| Formula | Symmetry | System | Method | Remark | Result |
|---|---|---|---|---|---|
| wurtz-stannite CZSiS | - | v_S (q = 0) defect, 2a position, fractional coordinates 0, 0.68, 0.34, sulfur-rich environment | r²SCAN | - | unrelaxed formation energy 3.91 eV; change of net moment 0.0 μB |
| barium metaantimonate (BaSb2O6) | P-31m | Sb_i defect | r²SCAN with HSE06 band edges | further charges may be stable | transition level above valence band (+1/0) 4.76 eV; transition level below conduction band (+1/0) 0.07 eV |